Simulation summary

TaW2Se4Te2 (space group P3m1) by HSE06 -> calculated band-gap energy 0.00 eV
In2Au4La (space group I4/mmm) by HSE06 -> calculated band-gap energy 0.00 eV
Ga2AuAgSe4 (space group C2) by HSE06 -> calculated band-gap energy 0.81 eV
Ca2CdPBi (space group Cmc21) by LC-ωPBE -> calculated band-gap energy 5.13 eV
PbIn4Ge3Te4 (space group Pm), under biaxial strain of +2.25% in the (001) plane, other dimensions fixed by rVV10 -> calculated band-gap energy 0.00 eV
CuFeHf4P2 (space group Pm), +3% strain applied along the [001] axis by HSE06 -> calculated band-gap energy 0.00 eV
HfGa2MgN4 (space group P2/m), keeping the MgSc2HfN4 lattice by HSE06 -> calculated band-gap energy 2.54 eV
As2SO2 (space group P1), P1 ordered phase, 56% dissimilar pairs by HSE06+D3 -> calculated band-gap energy 3.74 eV